{"compound": "Pd₂Ge", "space_group": "I4/mmm", "system": "neutral vacancy on the palladium sublattice, 24 atoms per supercell", "method": "r2SCAN", "mean outward relaxation of the nearest neighbours around the defect [Å]": -0.024, "largest displacement of a host atom [Å]": 0.088}
{"compound": "ZrTiPdIn", "space_group": "P4mm", "system": "neutral vacancy on the indium sublattice, 32 atoms per supercell", "method": "r2SCAN", "mean outward relaxation of the nearest neighbours around the defect [Å]": -0.039, "largest displacement of a host atom [Å]": 0.145}